DFT results

La4Cd3Ga (R-3m)
functional: GGA-PBEsol
bulk modulus: 52 GPa

SrAu2Si2 (I4/mmm), on the lattice of LaAu2Si2
functional: HSE
calculated bandgap: 0.00 eV

Y6Zn4InGa (C2/m)
functional: r²SCAN
atomic volume: 23.4 Å³ per atom

KLaSn2O6 (Imm2)
functional: BEEF-vdW
directional harmonic mean hole mass ⟨1/m_h*⟩⁻¹: 1.886 m_e